With r2SCAN+rVV10, we obtain for the reaction Ge-H* + RuCp2 → Ge-Ru(C5H5)* + CpH (RuCp2 = bis(cyclopentadienyl)ruthenium) on Si0.5Ge0.5(100)-(2×1), with one H on each dimer atom (1.22 nm² cell) (remark: one random arrangement of the alloy) a final-state (FS) bond length of the new Ru–Ge bond of 2.30 angstrom.